DFT results

compound, symmetry, case, theory, result
Sn₂Ga₄Cu₃Ni₈Ge₂, No. 166, -, r²SCAN, B0 143 GPa
InCd₂MgLiS₅, No. 6, -, r²SCAN+rVV10, ρ 3.74 g/cm^3; decomposition energy ΔEd (compound minus competing phases) 100 meV/atom; cohesive energy 3.42 eV atom⁻¹
CuInTe2, I-42d, (101) surface, r²SCAN+rVV10, γ_surf 0.53 J m-2
Ca6FeCrN6, R3, -, r²SCAN, largest local moment 2.73 μB; Js 0.11 T